rhombohedral In1 S6 Sc3 in R3, #146 by the study of doping limits (r2SCAN, against HSE06's band edges) => n-type doping limit below the conduction-band bottom 0.10 eV, p-type doping limit above the valence-band top 0.70 eV, higher doping limit 0.70 eV